According to RPBE, Cu (copper) (No. 225) (in hydrostatic tension) (remark: not checked against measurements) has an ideal hydrostatic tensile strength (first maximum of the true stress) of 17.6 GPa and a mean linear engineering strain corresponding to the ideal strength of 14 %.